Calculated properties

[r²SCAN] amorphous InGaZnO4, O atom (bonded to 2 In and 1 Ga at 1.82 to 2.11 Å), defect-free, quenched sample 7 (remark: such values missed their lab check; a learned potential made the glass): ¹⁷O quadrupolar coupling constant C_Q = 5.86 MHz, quadrupolar asymmetry parameter η_Q = 0.38